{"formula": "FePd7 intermetallic", "sg": "No. 69", "case": "Pt(Pd) (next to 12 Pd), substitution level 1/28", "xc": "DFT-PBEsol", "DOS near EF (about ±0.4 eV) [states/eV per atom]": 1.127, "spin polarization near the Fermi level [%]": -17.33, "M_tot per cell [μ_B]": 21.31, "maximum local spin moment [μ_B]": 3.343}
{"formula": "ScCoAl5", "sg": "P4/mmm", "case": "Au substituting for Co, 1 in 4", "xc": "hybrid DFT (HSE06)", "DOS near EF (about ±0.4 eV) [states/eV per atom]": 0.244}
{"formula": "V2MoAl intermetallic", "sg": "No. 131", "xc": "r2SCAN+rVV10", "DOS near EF (about ±0.4 eV) [states/eV per atom]": 1.126}
{"formula": "ordered Hf0.5Zr1.5MoSi2", "sg": "No. 38", "xc": "HISS", "DOS near EF (about ±0.4 eV) [states/eV per atom]": 0.252, "alloy formation enthalpy from the P4/mbm parent compounds Hf2MoSi2 and Zr2MoSi2 [meV/atom]": -0.192}
{"formula": "Mg14InBi intermetallic", "sg": "No. 123", "case": "neutral Mg(i), 32-atom host supercell", "xc": "DFT (LDA)", "DOS near EF (about ±0.4 eV) [states/eV per atom]": 0.374}
{"formula": "nickel tantalum selenide (NiTa2Se6)", "case": "P(Se) (site 2 of 3) in a sheet, substitution level 1/18", "xc": "hybrid DFT (HSE06)", "DOS near EF (about ±0.4 eV) [states/eV per atom]": 0.118}
{"formula": "Sc4CuAu3Ga4 intermetallic", "sg": "No. 6", "xc": "DFT-PBEsol", "DOS near EF (about ±0.4 eV) [states/eV per atom]": 0.559, "alloy formation enthalpy from the Pnma parent compounds ScCuGa and ScAuGa [meV/atom]": 4.412}
{"formula": "Ti2ZnN MAX phase", "case": "Ni(Zn), substitution level 1/8", "xc": "DFT-PBEsol", "DOS near EF (about ±0.4 eV) [states/eV per atom]": 0.601}
{"formula": "La4GeAs2", "sg": "No. 122", "xc": "DFT (LDA)", "DOS near EF (about ±0.4 eV) [states/eV per atom]": 0.779}
{"formula": "MgAgF4", "sg": "P21/c", "case": "neutral F vacancy (3-fold site), 24-atom cell", "xc": "r2SCAN+SOC", "remark": "doubtful: the average over energy may be far from the value at the Fermi level itself, and can even change the other way", "DOS near EF (about ±0.4 eV) [states/eV per atom]": 0.345}
{"formula": "AuAg14Zn intermetallic", "sg": "No. 38", "xc": "SOGGA", "DOS near EF (about ±0.4 eV) [states/eV per atom]": 0.259}
{"formula": "Sc5CSe4", "sg": "No. 87", "case": "Br(Se), substitution level 1/12", "xc": "hybrid DFT (HSE06)", "DOS near EF (about ±0.4 eV) [states/eV per atom]": 0.393}
{"formula": "hafnium rhodium arsenide (HfRhAs)", "sg": "No. 62", "case": "Ga(As), substitution level 1/8", "xc": "TM", "DOS near EF (about ±0.4 eV) [states/eV per atom]": 0.420}
{"formula": "Au3Ag7Ga", "sg": "P3", "case": "Cd substituting for Ag (next to 7 Ag, 2 Au and 2 Ga), 1 in 21", "xc": "hybrid DFT (HSE06)", "DOS near EF (about ±0.4 eV) [states/eV per atom]": 0.253}
{"formula": "Ti2CF2", "case": "freestanding sheet", "xc": "DFT (LDA)", "DOS near EF (about ±0.4 eV) [states/eV per atom]": 0.338}
{"formula": "Y2Ni4GeSb3", "sg": "No. 21", "case": "Mn(Ni) (site 2 of 3), substitution level 1/12", "xc": "DFT (LDA)", "DOS near EF (about ±0.4 eV) [states/eV per atom]": 0.518, "spin polarization near the Fermi level [%]": -7.23, "M_tot per cell [μ_B]": 2.668, "maximum local spin moment [μ_B]": 2.475}